Compound & Case & Theory & Remark & Hf–I distance between the reacting atoms in the transition state [Å] & Hf–W distance between the reacting atoms in the transition state [Å] & I–W distance between the reacting atoms in the transition state [Å] \\
\hline
W (110), bare & reaction HfI4 → HfI3* + I* at a full inhibitor layer of trimethoxy(propyl)silane (bound by Si(nPr)(OMe)3 → SiC5H13O2* + CH2O* + ½ H2; 2.0 per nm²), less one molecule per cell,, cell footprint 1.48 nm² & r²SCAN+rVV10 & the reference layer relaxed to a lower form & 4.39 & 2.71 & 2.78 \\